r2SCAN gives P on Ga's site in wurtzite GaN (P63mc) (charge +2) (remark: such values missed their lab check, which had only other elements) an average change in gallium 2p binding energy from its perfect-crystal value for 11 atoms 3.2 Å from the defect center (initial-state approximation) of 0.99 eV.
r2SCAN predicts that the vacancy–C complex (Vac_O–C_O) in beta-Ga2O3 (C2/m) (charge +2, on the O site with 4 Ga at 1.87 to 2.08 Å and the O site with 3 Ga at 1.84 to 1.94 Å) (remark: such values missed their lab check, which had only other elements) has an initial-state Ga 2p core-level shift ΔEB with respect to the perfect crystal for the atom at 3.3 Å from the defect centre of 1.02 eV and an initial-state Ga 2p core-level shift ΔEB with respect to the perfect crystal for the atom at 3.8 Å from the defect centre of 1.02 eV.